Computed values

PBE predicts that a 2D sheet of NiZnPCl has a mean distance to the nearest neighbour of 2.278 Å, a height between the outermost atoms of 3.154 Å, a lattice constant a of 3.926 Å and a mean distance from the Ni site to its 4 nearest neighbours of 2.336 Å.

PBEsol predicts that TiCoNiSi6 (P3m1) (+4.5% shear strain between [0001] and [11-20]) has a mean distance to the nearest neighbour of 2.302 Å, a shortest distance from Si to its first shell of neighbours of 2.250 Å and a longest distance from Si to its first shell of neighbours of 2.902 Å.

PBEsol predicts that Lu4Bi3P (Pm-3m) (on the lattice of Lu4Sb3P) has a mean distance to the nearest neighbour of 2.937 Å and a mean distance from the Bi site to its 6 nearest neighbours of 2.937 Å.

r2SCAN predicts that a 2D sheet of SnO (-1.2% biaxial strain in its plane) has a mean distance to the nearest neighbour of 2.209 Å, a height between the outermost atoms of 2.370 Å, a shortest distance from O to its first shell of neighbours of 2.209 Å and a longest distance from O to its first shell of neighbours of 2.209 Å.

PBEsol gives BaEuNi4P4 (C2/m) (+2.4% biaxial strain in the (100) plane, other dimensions held) a mean distance to the nearest neighbour of 2.430 Å, a shortest distance from P to its first shell of neighbours of 2.210 Å and a longest distance from P to its first shell of neighbours of 2.309 Å.

PBE predicts that Mg3Cd3S5Se (P3m1) (+6.75% shear strain between [1-100] and [11-20]) has a mean distance to the nearest neighbour of 2.512 Å, a shortest distance from Mg to its first shell of neighbours of 2.461 Å and a longest distance from Mg to its first shell of neighbours of 2.599 Å.

PBEsol gives In2NP (P3m1) (+0.75% shear strain between [11-20] and [0001]) a mean distance to the nearest neighbour of 2.266 Å, a shortest distance from In to its first shell of neighbours of 2.164 Å and a longest distance from In to its first shell of neighbours of 2.550 Å.

PBE+D3(BJ) predicts that InB3N2P2 (P21/m) (on the lattice of GaB3N2P2) has a mean distance to the nearest neighbour of 1.682 Å and a mean distance from the In site to its 3 nearest neighbours of 2.007 Å.

PBE+D3(BJ) gives ordered W0.5Mo0.5STe (P-6m2) (+4.5% biaxial strain in the (0001) plane, other dimensions held) a mean distance to the nearest neighbour of 2.603 Å, a shortest distance from W to its first shell of neighbours of 2.723 Å and a longest distance from W to its first shell of neighbours of 2.723 Å.

r2SCAN gives ZnS (P3m1) (-3.6% biaxial strain in the (0001) plane, other dimensions held) a mean distance to the nearest neighbour of 2.276 Å, a shortest distance from S to its first shell of neighbours of 2.275 Å and a longest distance from S to its first shell of neighbours of 2.287 Å.

PBE gives orthorhombic ZnGeN2 (Pna21) (-1.5% biaxial strain in the (100) plane, other dimensions held) a mean distance to the nearest neighbour of 1.908 Å, a shortest distance from N to its first shell of neighbours of 1.867 Å and a longest distance from N to its first shell of neighbours of 2.041 Å.

PBEsol gives MgAl2O4 (Fd-3m) (on the lattice of MgGa2O4) a mean distance to the nearest neighbour of 1.983 Å and a mean distance from the Al site to its 6 nearest neighbours of 1.976 Å.

PBEsol predicts that RbKSn2O3 (R-3m) (+1% biaxial strain in the (0001) plane, other dimensions held) has a mean distance to the nearest neighbour of 2.339 Å, a shortest distance from O to its first shell of neighbours of 2.062 Å and a longest distance from O to its first shell of neighbours of 2.062 Å.

LDA gives PtCu3As2 (P-4m2) (+3% shear strain between [001] and [110]) a mean distance to the nearest neighbour of 2.434 Å, a shortest distance from Cu to its first shell of neighbours of 2.365 Å and a longest distance from Cu to its first shell of neighbours of 2.729 Å.

PBE+D3(BJ) predicts that ordered W0.5Mo0.5CO (Cm) (+2% uniaxial strain along [010], other dimensions held) has a mean distance to the nearest neighbour of 1.630 Å, a shortest distance from W to its first shell of neighbours of 2.105 Å and a longest distance from W to its first shell of neighbours of 2.136 Å.

PBEsol gives CaPd2As2 (I4/mmm) (+3% biaxial strain in the (001) plane, other dimensions held) a mean distance to the nearest neighbour of 2.705 Å, a shortest distance from Ca to its first shell of neighbours of 3.360 Å and a longest distance from Ca to its first shell of neighbours of 3.367 Å.

PBEsol predicts that Lu2CuS4 (I4/mmm) (on the lattice of Ce2CuS4) has a mean distance to the nearest neighbour of 2.438 Å and a mean distance from the Lu site to its 9 nearest neighbours of 3.018 Å.

PBE predicts that Zn2SnO4 (Fd-3m) (on the lattice of Cd2SnO4) has a mean distance to the nearest neighbour of 2.147 Å and a mean distance from the Zn site to its 6 nearest neighbours of 2.284 Å.

PBE+D3(BJ) predicts that InTe (P-6m2) (on the lattice of InSe) has a mean distance to the nearest neighbour of 2.724 Å and a mean distance from the Te site to its 3 nearest neighbours of 2.770 Å.

LDA predicts that SiGe5N8 (Pm) (+1.5% biaxial strain in the (001) plane, other dimensions held) has a mean distance to the nearest neighbour of 1.818 Å, a shortest distance from N to its first shell of neighbours of 1.742 Å and a longest distance from N to its first shell of neighbours of 1.883 Å.

PBEsol predicts that IrNi (P4/mmm) (on the lattice of CoNi) has a mean distance to the nearest neighbour of 2.422 Å and a mean distance from the Ir site to its 12 nearest neighbours of 2.448 Å.

PBE gives GeZr2O6 (C2) (+1.5% uniaxial strain along [001], other dimensions held) a mean distance to the nearest neighbour of 1.853 Å, a shortest distance from O to its first shell of neighbours of 1.774 Å and a longest distance from O to its first shell of neighbours of 1.969 Å.

PBEsol gives BiSb3Se2Te4 (Cm) (+1.6% biaxial strain in the (001) plane, other dimensions held) a mean distance to the nearest neighbour of 2.958 Å, a shortest distance from Se to its first shell of neighbours of 2.827 Å and a longest distance from Se to its first shell of neighbours of 3.111 Å.

PBE gives cubic perovskite KNiF3 (Pm-3m) (+2.4% uniaxial strain along [110], other dimensions held) a mean distance to the nearest neighbour of 2.205 Å, a shortest distance from K to its first shell of neighbours of 2.867 Å and a longest distance from K to its first shell of neighbours of 2.936 Å.